{"compound": "ordered InTe0.25S0.75", "space_group": "Pm", "method": "PET-MAD-S 1.6 (machine-learned potential)", "isotropic shear modulus μ (Hill approximation) [GPa]": 17.63, "polycrystalline Young's modulus (Hill) [GPa]": 43.43, "frequency of the highest optical mode at Γ in the computed cell [cm⁻¹]": 318.5, "ΔH_mix relative to InS (Pnnm) and InTe (Pnnm) [meV atom⁻¹]": 31.54, "ν (Hill average)": 0.232, "polycrystalline longitudinal elastic wave velocity vl [km s⁻¹]": 3.096}
{"compound": "GaIn2N6Sc3", "space_group": "P3m1", "method": "rev-vdW-DF2", "ΔEf [eV atom⁻¹]": -0.97}
{"compound": "CoLaP", "space_group": "I4_1md", "system": "(001) in-plane biaxial strain of +1.6%", "method": "DFT-LDA", "average DOS within approximately ±0.2 eV of the Fermi level [states/eV per atom]": 1.049, "E_strain [meV atom⁻¹]": 5.671, "mean in-plane stress (negative in compression) [GPa]": 2.977}
{"compound": "ordered CsMgAuSe1.5S0.5", "space_group": "Cm", "method": "r2SCAN meta-GGA", "mean separation ⟨d⟩ between sulfur and its 3 closest neighbors [Å]": 2.428, "mean separation ⟨d⟩ between selenium and its 3 closest neighbors [Å]": 2.555}
{"compound": "ordered Ag2Te0.5Se2.5", "space_group": "I4/m", "method": "TM", "computed E_gap [eV]": 0.00}
{"compound": "Ag2CdS2Se2Sn", "space_group": "Pm", "method": "HISS", "mean atomic volume [Å^3/atom]": 26.4}
{"compound": "ordered Ta1.5Nb0.5Mn", "space_group": "Fmm2", "method": "PBEsol+DMFT", "maximum dynamically screened moment of a d shell in the paramagnetic state [Bohr magnetons]": 0.540, "highest instantaneous on-site magnetic moment of the d electrons [Bohr magnetons]": 2.051, "quasiparticle mass enhancement 1/Z": 1.316}
{"compound": "BiNaO6Zr2", "space_group": "Imm2", "method": "DFT (PBEsol)", "average electron effective mass [m_e]": 0.72}
{"compound": "Sc3TaN4", "space_group": "Cmmm", "method": "DFT (PBEsol)", "unit-cell parameter a [Å]": 6.280, "b [Å]": 8.829, "c lattice constant [Å]": 3.117, "ρ [g/cm^3]": 7.144, "nearest-neighbor distance averaged over all atoms [Å]": 2.186}
{"compound": "F", "space_group": "R-3m", "system": "under an applied pressure of 4 GPa", "method": "vdW-DF-cx", "wavenumber of the lowest-lying optical phonon at the Brillouin zone centre (negative if imaginary) [cm⁻¹]": 65.34}
{"compound": "AgZnZr4", "space_group": "P4/mmm", "method": "HSE06 hybrid DFT", "average DOS within approximately ±0.2 eV of the Fermi level [states/eV per atom]": 0.561}
{"compound": "F2OSc2Se", "space_group": "R-3m", "method": "r2SCAN meta-GGA", "wavenumber of the lowest-lying optical phonon at the Brillouin zone centre (negative if imaginary) [cm⁻¹]": 84.12}
{"compound": "MnRhSiTi", "space_group": "F-43m", "method": "optB88-vdW", "bulk modulus [GPa]": 221}
{"compound": "F6HgRbSc", "space_group": "P312", "system": "uniaxial [11-20] strain of +2.4%", "method": "DFT (PBEsol)", "E_strain [meV atom⁻¹]": 0.955, "uniaxial stress (+ tensile, − compressive) [GPa]": 0.696}
{"compound": "Nb2ReS8Zr", "space_group": "P3m1", "system": "(0001) in-plane biaxial strain of +1.6%", "method": "vdW-DF", "computed E_gap [eV]": 0.00}
{"compound": "TlPF6", "space_group": "R-3m", "method": "r2SCAN meta-GGA", "wavenumber of the lowest-lying optical phonon at the Brillouin zone centre (negative if imaginary) [cm⁻¹]": -41.42}
{"compound": "Ti3Mo5", "space_group": "Cmmm", "method": "DFT (PBEsol)", "room-temperature resistivity [μΩ-cm]": 21.3}
{"compound": "FrPbF3", "space_group": "R3c", "method": "rev-vdW-DF2", "remark": "doubtful: it includes the strain energy of another functional's geometry", "ΔEf [eV atom⁻¹]": -2.59}
{"compound": "AlNiTi4", "space_group": "I422", "method": "r2SCAN meta-GGA", "out-of-plane (c-axis) ρλ product [10⁻¹⁶ Ω m²]": 9.864}
{"compound": "In2MgO6Si", "space_group": "R3", "method": "MACE-MPA-0+D3(BJ) (machine-learned potential)", "isotropic shear modulus μ (Hill approximation) [GPa]": 90.16, "polycrystalline Young's modulus (Hill) [GPa]": 227.4, "c11 [GPa]": 331.7, "c12 [GPa]": 139.1, "c13 [GPa]": 80.44, "c33 [GPa]": 215.4}
{"compound": "Sr2PbO4-type Cd2O4Sn", "system": "uniaxial [001] strain of +1.5%", "method": "evGW@r²SCAN", "computed direct band gap [eV]": 1.998}
{"compound": "AgHg2GaS4", "space_group": "I-42m", "method": "HSE06 hybrid DFT", "computed direct band gap [eV]": 1.191}
{"compound": "GaPd2Sr", "space_group": "R-3m", "method": "HSE06 hybrid DFT", "remark": "without LO-TO splitting", "ω_max(Γ) [cm⁻¹]": 191}
{"compound": "AlLaMgY", "space_group": "F-43m", "method": "r2SCAN meta-GGA", "average DOS within approximately ±0.2 eV of the Fermi level [states/eV per atom]": 0.582, "Fermi-surface average of vF [10⁵ m/s]": 3.311, "isotropic shear modulus μ (Hill approximation) [GPa]": 33.46, "polycrystalline Young's modulus (Hill) [GPa]": 81.86, "c11 [GPa]": 71.19, "c12 [GPa]": 38.31}